r²SCAN+rVV10 gives the cubic InP(110)/cubic ZnGa2O4(110) interface a work of interfacial separation of 1.22 J/m2, a closest atomic contact across the interface of 2.20 Å and an interface dipole Δ of -0.57 eV.

r²SCAN with hybrid band edges gives an amorphous B0.7Sc0.3O0.91N0.39/4H-SiC stack (remark: a learned potential made the glass) a valence band discontinuity ΔE_v (positive if higher in the semiconductor) of 1.358 eV.

r²SCAN+rVV10 gives the cubic InTe(111)/orthorhombic InS(100) interface a closest atomic contact across the interface of 2.45 Å and an interface dipole Δ of -1.32 eV.

r²SCAN+rVV10 predicts that Fe(110) on BiOCl(001) (matlockite type) has a metal–substrate distance of 2.19 Å.

a dielectric-dependent hybrid+SOC predicts that SrHfO3/BaSnO3 on SrHfO3(001) has a valence band discontinuity ΔE_v (positive if higher in the first layer) of 0.070 eV, a calculated energy gap of the first layer of 6.437 eV and a calculated energy gap of the second layer of 3.259 eV.

r²SCAN+rVV10 gives the cubic ZnTe(100)/hexagonal AlN(10-10) interface a work of interfacial separation of 0.84 J/m2, a closest atomic contact across the interface of 1.98 Å and an interface dipole Δ of 0.42 eV.

r²SCAN+rVV10 gives the cubic ZnS(100)/tetragonal Sr2TiO4(001) interface a work of interfacial separation of 1.15 J/m2, a closest atomic contact across the interface of 1.92 Å and an interface dipole Δ of 2.67 eV.

r²SCAN+rVV10 with HSE06 band edges gives Tl(0001) on MgGa2O4(001) (spinel type) an electron injection barrier of 1.06 eV.

DFT (r2SCAN) gives the AgW/amorphous HfSiO4 interface (remark: a learned potential made the glass) an electrode work function (WF) after interface cleavage of 3.948 eV and an unrelaxed W_sep of 0.475 J/m2.

r²SCAN+rVV10 with HSE06 band edges predicts that tetragonal MgH2(100) contacted by cubic ScAl3(100) (remark: this method failed a lab check: a barrier's change between two metals on one substrate) has an electron injection barrier of 1.38 eV and a hole injection barrier of 3.50 eV.

r²SCAN+rVV10 gives Ia-3 La2O3(110) on Fm-3m Pd(110) (remark: this method missed its lab check) a bulk static dielectric constant of the film material along the film normal of 16.6 and an optical permittivity ε_opt of the film material (bulk crystal, along the film normal) of 4.03.

a dielectric-dependent hybrid+SOC gives SrZrO3/LaLuO3 on LaLuO3(001) a valence band discontinuity ΔE_v (positive if higher in the first layer) of -0.795 eV, a calculated energy gap of the first layer of 5.832 eV and a calculated energy gap of the second layer of 6.562 eV.

r²SCAN+rVV10 with HSE06 band edges predicts that monoclinic HfSe3(101) covered by tetragonal BaTe2(101) has a valence band discontinuity ΔE_v (positive if higher in the film) of 0.50 eV and a conduction band discontinuity ΔE_c (positive if higher in the film) of 0.75 eV.

r²SCAN+rVV10 with HSE06 band edges gives Fm-3m ZrO2(111) on P4/ncc Sr3SiO5(101) a valence band discontinuity ΔE_v (positive if higher in the film) of -0.42 eV and a conduction band discontinuity ΔE_c (positive if higher in the film) of -1.04 eV.

r²SCAN+rVV10 predicts that the cubic MgO(100)/tetragonal Cu2CdSnTe4(001) interface has a work of interfacial separation of 0.40 J/m2, a closest atomic contact across the interface of 2.03 Å and an interface dipole Δ of -0.79 eV.

r²SCAN+rVV10 gives the cubic HfMo2(111)/cubic Li3Sb(111) interface (remark: this method failed a lab check: work of separation) a work of interfacial separation of 1.89 J/m2.

r²SCAN+rVV10 with HSE06 band edges gives R-3m CuGaO2(01-12) on F-43m CdSe(110) a valence band discontinuity ΔE_v (positive if higher in the film) of -0.05 eV and a conduction band discontinuity ΔE_c (positive if higher in the film) of 1.00 eV.

DFT (r2SCAN) gives the NiPt/amorphous HfO2 interface (remark: a learned potential made the glass; this method failed a lab check: effective work function on HfO₂) an effective work function of the metal on the dielectric of 4.816 eV.

r²SCAN+rVV10 with HSE06 band edges gives cubic SrTiO3(100) contacted by cubic NbN(100) (remark: this method failed a lab check: a barrier's change between two metals on one substrate) an electron injection barrier of 0.07 eV and a hole injection barrier of 3.26 eV.

r²SCAN with HSE06 band edges gives the Si(100)–HfPt3 interface (remark: this method failed its lab check) an electron injection barrier of 0.60 eV and a hole injection barrier of 0.52 eV.

DFT (r2SCAN) gives the Si(111)–RhSi interface, with segregated Mg an interfacial energy σ of 0.71 J/m2.

hybrid DFT (HSE06) gives zirconium substitution for cobalt at the seven-fold CoSi2(001)/Si(001) interface (1.69·10¹⁴ at./cm²) (remark: another sort of site lies lower; a lone dopant may differ; an idealized interface; the same calculation in r2SCAN failed its lab check) a barrier height for electrons (Φ_B,n) of 0.35 eV and a p-type SBH of 0.80 eV.

r²SCAN+rVV10 gives Cu(001) on TaN(10−10) (tungsten carbide structure) a work of separation (WoS) of 2.11 J/m2, an adhesion energy W_ad (capped at twice the metal's surface energy) of 2.11 J/m2, a wetting angle θ of 88 degrees and a metal–substrate distance of 1.90 Å.

a dielectric-dependent hybrid+SOC gives AgSbO3/KNbO3 on SrTiO3(001) a valence band discontinuity ΔE_v (positive if higher in the first layer) of 0.630 eV, a calculated energy gap of the first layer of 0.999 eV and a calculated energy gap of the second layer of 2.983 eV.